Ti6VO12 (P-1, no. 2); r2SCAN+U; elastic constant C24: 4.4 GPa; elastic constant C25: 11.4 GPa; elastic constant C26: -22.7 GPa; elastic constant C34: 20.2 GPa; elastic constant C35: 15.1 GPa; elastic constant C36: 9.7 GPa
LaPdSb3 (Pbcm); r2SCAN+rVV10; ΔEf: -0.8 eV per atom
RhPdB (Fdd2, no. 43); r²SCAN; C_abs/V of a small sphere in water (400–700 nm): 17 μm²/μm³; C_abs/V of a small sphere in water (700–1350 nm): 5.2 μm²/μm³
GdZnAsO (P4/nmm, no. 129); r²SCAN; valence-band hole effective mass within the ab plane: 0.29 m_0; hole effective mass along [001]: 1.9 m_0
Mg2VAu8 (C2/m, no. 12); r²SCAN; V 3d PDOS per atom integrated over occupied states: 3.8; centroid of the occupied V 3d PDOS (EF = 0): -1.53 eV; Au 5d PDOS per atom integrated over occupied states: 9.8; centroid of the occupied Au 5d PDOS (EF = 0): -4.79 eV
Ag(AsF6)2 (P-1, no. 2); r2SCAN+rVV10; elastic constant C24: 1.1 GPa; elastic constant C25: -0.8 GPa; elastic constant C26: 1.6 GPa; elastic constant C34: 3.7 GPa; elastic constant C35: -1.0 GPa; elastic constant C36: -3.8 GPa
Mg4Rh7Ge6 (Im-3m); r²SCAN; reflectivity at 450 nm: 53 %; reflectivity at 550 nm: 51 %; reflectivity at 633 nm: 53 %; reflectivity at 650 nm: 52 %
Sc4SbAs2Se (P2/m, no. 10); r²SCAN; electric field gradient Vzz at Sb: 1.01 ×10²¹ V/m²; Sb quadrupolar asymmetry parameter ηQ: 0.50; magnitude of the Sb quadrupole coupling constant: 13.3 MHz; highest-frequency Sb NQR line: 3.81 MHz; electric field gradient Vzz at Se: -1.67 ×10²¹ V/m²; Se quadrupolar asymmetry parameter ηQ: 0.75
Ba3PbHf2O9 (P-3m1, no. 164); r²SCAN; electron effective mass m*: 1.00 m_0
Sc2CuAl (P4/mmm); r²SCAN; DOS at the Fermi level: 0.63 per eV per atom
AgIn6Ga2 (C2/m, no. 12); r²SCAN; C_abs/V of a small sphere in water (400–700 nm): 5.2 μm²/μm³; C_abs/V of a small sphere in water (700–1350 nm): 1.3 μm²/μm³
RbCd2GaO4 (I-42m); r²SCAN; cell volume per atom: 15 Å3/atom
RhCu5Au6 (Immm, no. 71); r²SCAN; ε2^inter(0.5 eV): 83; ε2^inter(0.75 eV): 38; ε2^inter(1 eV): 36; ε2^inter(1.25 eV): 34; ε2^inter(1.5 eV): 23; ε2^inter(2 eV): 15
Rb2KTl3Cl6 (C2/m, no. 12); r2SCAN+rVV10; electron effective mass m*: 0.50 m_0
WMn4Al3 (P4/mmm, no. 123); r²SCAN; lightness (L*): 77; CIELAB a*: 2; b* value: 2; CIE 1976 a,b chroma: 3
Pd2Ag3Au (Cmmm, no. 65); r²SCAN; ρλ figure of merit along the worst transport axis: 15.1 ×10⁻¹⁶ Ω m²
Ba2NiSi3 (Fmmm); r²SCAN; orbital-resolved DOS at EF for Ba 5d (eV⁻¹ per Ba atom): 0.60; orbital-resolved DOS at EF for Ni 3d (eV⁻¹ per Ni atom): 0.95; orbital-resolved DOS at EF for Si 3p (eV⁻¹ per Si atom): 0.58
Cu(C2SO4F3)2·4H2O (P-1); r2SCAN+U+rVV10; width of the fully spin-polarized energy window below the VBM: 0.14 eV; energy of the other spin channel's band edge above the conduction band minimum: 1.86 eV
Cs2Rb4ZnFeO5 (Cm, no. 8); r2SCAN+U; hole effective mass along [101]: 25 m_0
TiNi2Pt8 (C2/m, no. 12); r²SCAN; cell volume per atom: 15 Å3/atom
BaSbO2I (Cmcm, no. 63); r2SCAN+rVV10; O 2p PDOS per atom integrated over occupied states: 5.1; occupied O 2p band centre relative to the VBM: -3.15 eV; I 5p PDOS per atom integrated over occupied states: 5.7; occupied I 5p band centre relative to the VBM: -1.74 eV
Ba2Mg2GeSi (P4mm); r²SCAN; plasma energy: 1.19 eV; vF,rms: 4.37 ×10⁵ m/s; bulk resistivity × electron mean free path: 160 ×10⁻¹⁶ Ω m²; ħω_p,min: 0.77 eV; ωp,max: 1.35 eV; resistivity scaling figure of merit ρλ for the best axis: 131 ×10⁻¹⁶ Ω m²
C4H4ClN3 (P2_1/c, no. 14); HSE06; computed minimum direct band gap: 3.42 eV; computed fundamental gap including spin–orbit effects: 3.42 eV
AgGaI4 (I-4); r2SCAN+rVV10; mn* parallel to the (001) plane: 0.94 m_0; me* along c: 2.9 m_0